reaction Ru(dmpd)2* → Ru(dmpd)* + dmpd* on Ru(10-15) precovered with 1.2 dmpd per nm², 1.69 nm² cell, dmpd: 2,4-dimethylpentadienyl / rev-vdW-DF2 (remark: a lower path may have been missed; the saddle is mainly another motion than the bond's breaking; DFT didn't follow the whole path) / Ru-C distance in the transition state (breaking bond) 3.21 Å / magnitude of the transition state's imaginary frequency (rigid slab) 28 cm-1 / net Bader charge on the adsorbate in the transition state -0.90 e / zero-point correction to the forward barrier 0.08 eV